Cs4OF2 in Cmmm, orthorhombic by r2SCAN+rVV10 → mean refractive index change per unit pressure 26.98 10⁻³ per GPa, max. stress optical coefficient (SOC) 46.99 per TPa, maximum acousto-optical figure of merit n⁶p²/(ρv³) for longitudinal sound waves 52.26 10⁻¹⁵ s³/kg, largest Brillouin scattering figure of merit n⁷p²/ρv 636 10⁻⁹ m² s/kg
Cu5LiCs2Se6 in P-4m2, tetragonal by r2SCAN, from the optical spectrum → free-carrier plasma energy 2.73 eV
TlPbZrTaO6 in Ama2 by hybrid DFT (HSE06) → atomic volume 13.9 Å3/atom
VF3 (vanadium trifluoride) in Cmcm, orthorhombic by DFT (r2SCAN) (remark: the magnetic order is undecided) → magnetization M 0.50 μB/atom
Nb3ScO6 in R32, rhombohedral by hybrid DFT (HSE06) → electronic dielectric constant 8.62, lowest optical phonon frequency ω_opt(Γ) 225 cm-1, top of the phonon spectrum at Γ with the LO–TO correction applied 743 cm-1
Ti5CN4 in I4/m by DFT (r2SCAN) → lowest principal value of ρe-ph at 300 K from the r2SCAN functional 15.37 micro-ohm cm, resistivity ratio of the least conductive to the most conductive direction at the r2SCAN level 1.20, electrical resistivity due to phonon scattering at 77 K, calculated with Ziman's formula and the r2SCAN functional 1.03 micro-ohm cm, temperature coefficient of the phonon-limited resistivity at 300 K in r2SCAN 0.462 % per K, Drude momentum relaxation time at T = 300 K calculated with r²SCAN 6.9 fs, unscreened plasma frequency ωp from the r²SCAN functional 6.41 eV
V3CuO8 in P-1, triclinic by Boltzmann equation in r2SCAN → coherence fraction κC/(κP + κC) at 300 K from r2SCAN BTE calculations 6.05 %, mean relative phonon linewidth at 300 K (r2SCAN) 2.3 %
Ag2PdLi2 in R-3m, rhombohedral, pair: Ag Pd by a learned potential → ML-potential energy change for the most favourable interchange of two atoms (ML-relaxed cells, not DFT-relaxed) 0.05 eV, MLIP energy of the most stable alternative ordering relative to the crystal (smallest cells, or any cell if clearly below the crystal, relaxed with the MLIP but not DFT) 42 meV atom⁻¹
Sc3GaO in Pm-3m, (110) surface by DFT-PBEsol → vacuum work function 2.82 eV
SnGa2ZnP4 in I-4, tetragonal by DFT (r2SCAN) → computed band gap Eg 1.34 eV
Mg4Ni6Ge2O16As in Cm, monoclinic by r2SCAN+DMFT at 600 K with no U on the anions (remark: as a metal, which may be false) → DMFT optical conductivity integrated up to 0.5 eV, normalized to the band-structure value 9 %, visible light transmittance of a 10 nm metal film (DMFT) 90 %, share of incident solar energy absorbed by a flat surface in DMFT 89 %, DMFT absorption coefficient at 5000 nm 9.1 per μm, DMFT reflectance at 5000 nm 55 %, band gap in the paramagnetic state (DMFT optics) 0.0 eV
tugarinovite (molybdenum(IV) oxide) by DFT (r2SCAN) → K0 279 GPa
MnSe (manganese monoselenide) in P6_3mc, hexagonal by hybrid DFT (HSE06) → heat of formation -1.07 eV per atom; vs lab value: MnSe (Fm-3m): formation enthalpy = -178 kJ/mol
B4C (tetraboron carbide) in Cm, monoclinic by DFT (r2SCAN) → ρ 2.54 g/cm3, formation energy ΔEcp relative to the most competing phases -42 meV atom⁻¹, atomization energy per atom 6.60 eV per atom; vs lab value: B4C (R-3m): density = 2.52 g/cm³ (rhombohedral); B4C (rhombohedral, R-3m): cohesive energy = 6.36 eV per atom (atomization energy from thermochemical data at 298 K)
BiCu3La3Sb3 in R3c, rhombohedral, temperature: 900, bands: hse06, carriers: holes, doping: 19 by AMSET without the carriers' screening of phonons (r2SCAN's bands fitted to HSE06's, with spin-orbit coupling) → S (AMSET, p = 10¹⁹ cm⁻³, T = 900 K) -38 μV/K, peak thermoelectric power factor (PF) for holes calculated with AMSET at 900 K 59.7 μW/(cm K²), (S²σ)_max for hole doping along the highest-PF axis (AMSET, T = 900 K) 69.8 μW/(cm K²), p-type power factor anisotropy at 900 K (AMSET, best-axis peak over worst-axis value at the same doping) 1.3, peak p-type ZT at 900 K with an assumed lattice thermal conductivity 1.60
ordered HgAs0.75P1.25 in P1, triclinic by strained cells' levels (r2SCAN, without spin-orbit coupling) → hole deformation potential 0.5 eV